Calculations on glassy Zn0.8Sn0.12Hf0.08O1.2 with r2SCAN+rVV10 (remark: a learned potential made the glass) yield a κ_min (Cahill-Pohl, 300 K) of 0.94 W/(m·K), a Cahill–Pohl κ_min in the high-temperature limit of 1.1 W/(m·K), a vL of 5.10 km/s and a shear wave speed of 2.46 km/s.
With r2SCAN+rVV10, we obtain for glassy Hf0.53Sc0.47O1.765 (remark: a learned potential made the glass) a κ_min (Cahill-Pohl, 300 K) of 1.0 W/(m·K), a Cahill–Pohl κ_min in the high-temperature limit of 1.2 W/(m·K), a vL of 5.44 km/s and a shear wave speed of 2.84 km/s.
With r2SCAN+rVV10, we obtain for glassy Ge44Se6Te50 (remark: a learned potential made the glass; its conductivities tend to be high) a κ_min (Cahill-Pohl, 300 K) of 0.30 W/(m·K), a Cahill–Pohl κ_min in the high-temperature limit of 0.31 W/(m·K), a vL of 2.53 km/s and a shear wave speed of 1.41 km/s.
Calculations on glassy Ge31S36Se33 with r2SCAN+rVV10 (remark: a learned potential made the glass; its conductivities tend to be high) yield a κ_min (Cahill-Pohl, 300 K) of 0.28 W/(m·K), a Cahill–Pohl κ_min in the high-temperature limit of 0.29 W/(m·K), a vL of 2.39 km/s and a shear wave speed of 1.30 km/s.
With r2SCAN+rVV10, we obtain for glassy As27Ge15Se43Te15 (remark: a learned potential made the glass; its conductivities tend to be high) a κ_min (Cahill-Pohl, 300 K) of 0.26 W/(m·K), a Cahill–Pohl κ_min in the high-temperature limit of 0.27 W/(m·K), a vL of 2.24 km/s and a shear wave speed of 1.22 km/s.
Calculations on glassy Al0.45La0.32Hf0.23O1.615 with r2SCAN+rVV10 (remark: a learned potential made the glass) yield a κ_min (Cahill-Pohl, 300 K) of 0.92 W/(m·K), a Cahill–Pohl κ_min in the high-temperature limit of 1.0 W/(m·K), a vL of 5.16 km/s and a shear wave speed of 2.69 km/s.
With r2SCAN+rVV10, we obtain for glassy As29S36Sb35 (remark: a learned potential made the glass; its conductivities tend to be high) a κ_min (Cahill-Pohl, 300 K) of 0.34 W/(m·K), a Cahill–Pohl κ_min in the high-temperature limit of 0.34 W/(m·K), a vL of 2.66 km/s and a shear wave speed of 1.47 km/s.
Calculations on amorphous La oxynitride with 21% N with r2SCAN+rVV10 (remark: a learned potential made the glass) yield a κ_min (Cahill-Pohl, 300 K) of 0.61 W/(m·K), a Cahill–Pohl κ_min in the high-temperature limit of 0.64 W/(m·K), a vL of 4.07 km/s and a shear wave speed of 2.04 km/s.
Calculations on glassy Sn0.51Zn0.22W0.2Ga0.07O1.945 with r2SCAN+rVV10 (remark: a learned potential made the glass) yield a κ_min (Cahill-Pohl, 300 K) of 0.87 W/(m·K), a Cahill–Pohl κ_min in the high-temperature limit of 0.96 W/(m·K), a vL of 4.64 km/s and a shear wave speed of 2.44 km/s.
Calculations on amorphous Al63Zr27Hf10 oxide with r2SCAN+rVV10 (remark: a learned potential made the glass) yield a κ_min (Cahill-Pohl, 300 K) of 1.2 W/(m·K), a Cahill–Pohl κ_min in the high-temperature limit of 1.5 W/(m·K), a vL of 6.65 km/s and a shear wave speed of 3.57 km/s.
Calculations on amorphous Mg38Al31Si20Na11 oxide with r2SCAN+rVV10 (remark: a learned potential made the glass) yield a κ_min (Cahill-Pohl, 300 K) of 1.2 W/(m·K), a Cahill–Pohl κ_min in the high-temperature limit of 1.5 W/(m·K), a vL of 6.85 km/s and a shear wave speed of 3.70 km/s.
Calculations on glassy Sn0.6Mg0.24Ge0.16O1.76 with r2SCAN+rVV10 (remark: a learned potential made the glass) yield a κ_min (Cahill-Pohl, 300 K) of 1.0 W/(m·K), a Cahill–Pohl κ_min in the high-temperature limit of 1.2 W/(m·K), a vL of 5.47 km/s and a shear wave speed of 2.86 km/s.